At the r2SCAN+rVV10//rev-vdW-DF2 level, Ni(111) with adsorbed CHCHC(CHC)CHCH (remark: the same calculation in rev-vdW-DF2 missed its lab check) shows a ΔE_form (ref. CH4(g) and H2(g)) of 8.35 eV.